Compound, Space group, Functional, E_f [eV/atom]
FeSbTe, P21/c, rev-vdW-DF2, -0.15
YSc(BO3)2, R-3, r2SCAN+rVV10, -3.36
Fe6CoGe, R-3m, DFT-r2SCAN, -0.08
ScNb₄C₄, #12, DFT-r2SCAN, -0.72
MnFe₂Ga₃, #12, DFT-r2SCAN, -0.15
Sr₂La₂MgSn₃O₁₂, #1, DFT-r2SCAN, -2.77
Pd₄Ga₃Ge, #146, revTPSS, -0.68
Ta₄NiGa, #97, DFT-r2SCAN, -0.25